Simulation summary

According to TASK, an O vacancy with added H near the interface of amorphous HfO2 on amorphous SiO2 (0.3 Å into the amorphous HfO2 from interface 1) (remark: one site in one model; shallow levels aren't counted; the passivant doesn't stay bonded at the defect; includes a wider rearrangement of the stack; its depth differs with its charge) has a most stable defect charge state with the Fermi energy at the amorphous HfO2 valence-band edge of 3 e and a defect charge state with the Fermi level at the conduction band edge of amorphous HfO2 of -1 e.